Calculated properties

compound & space group & case & theory & Seebeck coefficient at 300 K and a carrier concentration of 1e+18 cm⁻³ [μV K⁻¹] & Seebeck coefficient at 300 K and a carrier concentration of 1e+19 cm⁻³ [μV K⁻¹] & Seebeck coefficient at 300 K and a carrier concentration of 1e+20 cm⁻³ [μV K⁻¹] & Seebeck coefficient at 300 K and a carrier concentration of 1e+21 cm⁻³ [μV K⁻¹] \\
\hline
Ba$_2$CaPd$_3$O$_6$ & Fmmm, #69 & conduction electrons & HSE06 with spin–orbit coupling & -734 & -536 & -339 & -150 \\